Computed values

Sn3Mg3S5Te [P3m1] by PBEsol → formation energy -0.8 eV per atom
TaPt2Se2S3Te [Cm] by r2SCAN+D3(BJ)-ATM → formation energy -0.6 eV per atom